a-GaZnO (Ga:Zn = 5:1), Zn atom (bonded to 4 O at 1.92 to 2.13 Å), quenched sample no. 6, free of defects by HSE06 on r2SCAN geometries (remark: such values missed their lab check; a learned potential made the glass) => quadrupole coupling C_Q of ⁶⁷Zn 23.9 MHz
In-Ga-Zn oxide (amorphous, 2:1:2 metal atomic ratio), Zn atom (bonded to 5 O; 1.92 Å from the defect) at an O vacancy (charge +2; the missing O was bonded to 2 In, 1 Ga and 1 Zn; nearest metals Ga at 1.6 Å, Zn at 1.9 Å, In at 2.5 Å, In at 2.7 Å and In at 3.3 Å) by HSE06 on r2SCAN geometries (remark: such values missed their lab check; a learned potential made the glass; includes a lasting rearrangement of the glass) => quadrupole coupling C_Q of ⁶⁷Zn -6.4 MHz